Computed values

At the DFT-HSE06 level, an O atom (bonded to 1 H at 0.97 Å and 2 In at 2.15 to 2.22 Å; bonded to the added H; 6.9 Å into the amorphous InGaZnO4 from the interface) at W on Ga's site with added H (charge +4; 6.7 Å into the amorphous InGaZnO4 from the interface) in a stack of amorphous Al2O3 on amorphous InGaZnO4 (remark: one small model of the interface; includes a wider rearrangement of the stack) shows an O IAO charge (ground state) of -0.80 e.
At the DFT-HSE06 level, an O atom (bonded to 3 Al at 1.77 to 1.81 Å; 4.1 Å from the defect's centre; 4.4 Å into the amorphous Al2O3 from the interface at the C face (000-1) of 4H-SiC) at an O vacancy (charge +2; 2.1 Å into the amorphous Al2O3 from the interface at the C face (000-1) of 4H-SiC) in a stack of Al2O3 on 4H-SiC(0001) (remark: one small model of the interface; includes a wider rearrangement of the stack) shows an O IAO charge (ground state) of -0.89 e.